First-principles data

Formula & Symmetry & System & Functional & Remark & Result \\
\hline
Ga$_2$In$_2$S$_3$Se & R3m, #160 & +2% biaxial strain in the (0001) plane & rVV10 & without LO-TO splitting & top optical phonon 287 cm⁻¹ \\
HfZr$_3$W$_4$N$_4$ (hafnium zirconium tungsten nitride) & I4mm, #107 & - & DFT (r2SCAN) & - & density of states within about 0.4 eV of the Fermi level 0.399 states/eV per atom \\
Pt-Sn compound Pt$_5$Sn & C2/m, #12 & - & DFT (LDA) & - & density of states within about 0.2 eV of the Fermi level 0.766 states/eV per atom \\
AlGaNAs & P3m1, #156 & - & hybrid DFT (HSE06) & - & density of states within about 0.2 eV of the Fermi level 0.046 states/eV per atom \\
Ga4Sb3P & P-43m & -4.5% uniaxial strain along [111], other dimensions held & HISS & doubtful & computed band gap 0.80 eV \\
Ti-Nb-Mo compound TiNbMo$_4$ & P$\bar{3}$m1, #164 & - & hybrid DFT (HSE06) & without LO-TO splitting & top optical phonon 314 cm⁻¹ \\
Sr3Si5 & P-62m & - & DFT-PBEsol & without LO-TO splitting & top optical phonon 440 cm⁻¹ \\
TaNbO2Br4I2 & Cm & - & r²SCAN+D3(BJ) & - & volume 28.0 Å³ per atom \\
CaAuO2 & C2/m & - & hybrid DFT (HSE06) & - & energy of formation -1.54 eV per atom \\
MgCu2SiS4 & I-42m & +2.25% biaxial strain in the (001) plane & DFT (r2SCAN) & - & lowest optical phonon at the zone centre (negative if imaginary) 86.18 cm⁻¹; mean electronic relative permittivity 6.057; long-wavelength refractive index (mean over directions) 2.461; birefringence (extraordinary less ordinary index) 0.042 \\
CdGdPtGe2 & F222 & - & DFT-PBEsol & - & density of states within about 0.4 eV of the Fermi level 0.686 states/eV per atom; spin polarisation near the Fermi level -65.17 %; largest spin moment on one atom 6.965 μB \\
defect chalcopyrite Al$_2$CdTe$_4$ & - & - & GLLB-SC & - & mean electron mass 0.32 electron masses \\
TiTa$_2$W$_3$N$_6$ (titanium tantalum tungsten nitride) & P3m1, #156 & - & hybrid DFT (HSE06) & - & computed band gap 0.00 eV \\
LaMoN$_3$ (lanthanum molybdenum nitride) & Cmcm, #63 & - & DFT-PBEsol & - & volume 14.8 Å³ per atom \\
ZnCrF$_6$ (zinc chromium fluoride) & R$\bar{3}$, #148 & +2.4% uniaxial strain along [0001] & hybrid DFT (HSE06) & - & mean transverse strain -1.167 % \\
BeZn2CdTe4 & P-42m & - & PET-OMAD-S+D3(BJ) (machine-learned potential) & - & bulk modulus 56 GPa \\